Calculations on monoclinic La2AlGaO6 [C2/m, No. 12] with GGA-PBE yield an excess enthalpy over a mechanical mixture of Imma LaGaO3 and Imma LaAlO3 of 4.430 meV per atom.